DFT results

With r²SCAN, we obtain for monoclinic Ca3Mg2Ga4 in C2/m an elastic constant (C46) of -5.9 GPa.

With r²SCAN, we obtain for hexagonal Ba6EuCl2F12 in P-6 a nearest neighbours (Eu–F) of 2.40 Å, a nearest neighbours (Ba–F) of 2.59 Å and a nearest neighbours (Ba–Cl) of 3.31 Å.

Calculations on monoclinic Nb3SI7 in P21/c with r²SCAN+rVV10 yield an electrons per atom (filled shells, Nb 4d) of 4.1, a band centre from the valence band top (filled shells, Nb 4d) of -2.48 eV, an electrons per atom (filled shells, S 3p) of 4.3, a band centre from the valence band top (filled shells, S 3p) of -3.60 eV, an electrons per atom (filled shells, I 5p) of 5.2 and a band centre from the valence band top (filled shells, I 5p) of -2.77 eV.

With r²SCAN, we obtain for monoclinic Na3Pr(BO3)2 in P21/c (remark: 4f levels left out) a gap slope with pressure of 83.7 meV/GPa, a computed gap slope with log volume of -5.36 eV, a computed least direct gap slope with log volume of -5.36 eV and a hydrostatic bulk modulus of 64.1 GPa.

Calculations on CaNiIn in Pnma with r²SCAN yield a reflectance (450 nm) of 49 %, a reflectance (550 nm) of 52 %, a reflectance (633 nm) of 53 % and a reflectance (650 nm) of 53 %.

With r²SCAN, we obtain for rhombohedral Zr2Fe3Ir in R-3m a sizes of spin moments (with spin-orbit coupling, Zr) of 0.49 μB, a sizes of spin moments (with spin-orbit coupling, Fe) of 2.72 μB, a sizes of spin moments (with spin-orbit coupling, Ir) of 0.39 μB and a net spin moment (with spin-orbit coupling) of 6.64 μB per formula unit.

Calculations on tetragonal Mg14NiCoO16 in P4/mmm with r²SCAN yield a mean spins with what they induce (Ni) of 1.93 μB and a mean spins with what they induce (Co) of 2.94 μB.

Calculations on orthorhombic TlCuPuSe3 in Cmcm with r²SCAN+rVV10 yield an electron mass (along a) of 4.7 m_e, an electron mass (along c) of 6.9 m_e and an electron mass (along b) of 35 m_e.

Calculations on tetragonal ZnSb2O4 (zinc antimonite) in P42/mbc with HSE yield a computed least direct gap of 3.66 eV, a computed band gap with spin-orbit coupling of 3.62 eV and a computed least direct gap with spin-orbit coupling of 3.65 eV.

With r²SCAN+rVV10, we obtain for monoclinic CsYP2Se5S2 in C2 an electrons per atom (filled shells, S 3p) of 4.6 and a band centre from the valence band top (filled shells, S 3p) of -2.23 eV.

Calculations on Co2InSnO6 in R3 with r²SCAN+U yield an electron density of states mass of 0.22 m_e, an effective density of conduction states at 300 K of 2.6e+18 per cm³, a distance to the next conduction band of its spin of 0.58 eV, a distance to the conduction bottom of the other spin of 0.08 eV, a hole mass of 3.8 m_e and a hole density of states mass of 6.5 m_e.

With r²SCAN, we obtain for orthorhombic Zr3C in Immm a unscreened plasma energy of free electrons of 3.59 eV, a least unscreened plasma energy over polarisations of 3.11 eV, a lowest plasmon of 17.25 eV, a sunlight absorbed by an opaque piece of 47 %, a daylight through a 10 nm film of 30 % and a width of hyperbolic range of 0.00 eV.

Calculations on orthorhombic Ba2Eu2ZnPtO8 in Pnma with r²SCAN shifted to the HSE06 gap yield a refractive index at 589 nm (along a) of 2.22, a refractive index at 589 nm (along b) of 2.28 and a refractive index at 589 nm (along c) of 2.27.

Calculations on C14H14N2NiO5S2 in P-1 with r²SCAN+rVV10 yield a field gradient Vzz (Ni) of -5.44 ×10²¹ V/m², a field gradient's asymmetry (Ni) of 0.59, a quadrupole coupling size (Ni) of 21.3 MHz and a highest NQR line (Ni) of 11.3 MHz.

Calculations on hexagonal ordered Hf0.5Ti0.5P in P63mc with r²SCAN yield a width of hyperbolic range of 0.00 eV and a mean interband ε2 from 800 to 2500 nm of 36.

Calculations on monoclinic AgSO3F (silver(I) fluorosulfate) in P21 with r²SCAN shifted to the HSE06 gap yield a refractive index at long wavelengths of 1.63, an electronic permittivity of 2.66, a refractive index at 589 nm of 1.65, a birefringence at long wavelengths of 0.047, a birefringence at 589 nm of 0.049 and a Abbe number of 64.

Calculations on ThSi2-type barium digermanide with r²SCAN yield a reflectance (450 nm) of 38 %, a reflectance (550 nm) of 34 %, a reflectance (633 nm) of 44 % and a reflectance (650 nm) of 47 %.

With r²SCAN, we obtain for tetragonal Zr5PdIn4 in P4/mmm a field gradient Vzz (Pd) of -1.09 ×10²¹ V/m², a field gradient's asymmetry (Pd) of 0.00, a quadrupole coupling size (Pd) of 17.3 MHz and a highest NQR line (Pd) of 5.20 MHz.

With r²SCAN, we obtain for Ir2ZnAl8 in C2/m a permittivity at 633 nm (ε1) of 8.5 and a permittivity at 633 nm (ε2) of 25.

With r²SCAN+rVV10, we obtain for monoclinic Tl5PuSe4 in C2/m a computed least direct gap of 0.44 eV and a computed band gap with spin-orbit coupling of 0.14 eV.

With r²SCAN, we obtain for hexagonal Zr3Ti2Si3 in P63/mcm a volume of 17.5 Å³ per atom.

With r²SCAN, we obtain for tetragonal Mn3Pt12Sn in P4/mmm an electrons per atom (filled shells, Mn 3d) of 5.5, a band centre from the Fermi level (filled shells, Mn 3d) of -2.87 eV, an electrons per atom (filled shells, Pt 5d) of 9.0, a band centre from the Fermi level (filled shells, Pt 5d) of -3.43 eV, an electrons per atom (filled shells, Sn 5s) of 1.4 and a band centre from the Fermi level (filled shells, Sn 5s) of -8.16 eV.

With r²SCAN+U, we obtain for rhombohedral Ag3PuCl6 in R-3 an energy above hull of 31 meV/atom and a density of 4.93 g/cm³.

With r²SCAN, we obtain for Sn-119 Moessbauer spectrometry of rhombohedral BaPtSn2 in R-3m an isomer shift against CaSnO3 or SnO2 (Sn) of 1.98 mm/s, a quadrupole splitting (Sn) of 0.05 mm/s, a field gradient Vzz (Sn) of -0.55 ×10²¹ V/m² and a field gradient's asymmetry (Sn) of 0.00.

Calculations on trigonal BaTaAsO6 in P312 with r²SCAN yield a mean Bader charge (Ba) of 1.71 e, a mean Bader charge (Ta) of 3.00 e, a mean Bader charge (As) of 2.86 e and a mean Bader charge (O) of -1.26 e.

Calculations on tetragonal MoPd2Ag in P4/mmm with r²SCAN yield a states at the Fermi level of 0.55 per eV per atom.

Calculations on Cs3K2VF9 in C2/m with r²SCAN+U shifted to the HSE06 gap yield a refractive index at 589 nm (at 13° from a) of 1.50, a refractive index at 589 nm (along b) of 1.51 and a refractive index at 589 nm (at 14° from c) of 1.51.

With r²SCAN+U, we obtain for monoclinic Fe3CrV4O16 in C2 a nearest neighbours (V–O) of 1.66 Å, a nearest neighbours (Cr–O) of 1.92 Å and a nearest neighbours (Fe–O) of 1.92 Å.

Calculations on monoclinic RbCrP2Se4S3 in C2 with r²SCAN+rVV10 yield a mean electron mass of 5.00 electron masses.

With r²SCAN, we obtain for cubic Pb4P6N12S in I-43m a computed least direct gap with spin-orbit coupling of 2.52 eV.

With r²SCAN+rVV10, we obtain for InSn3Se4 in P4/mmm a resistivity times mean free path along worst axis of 86.1 ×10⁻¹⁶ Ω m².

Calculations on tetragonal Ti3RhZn2 in P4mm with r²SCAN yield a volume of 15.2 Å³ per atom.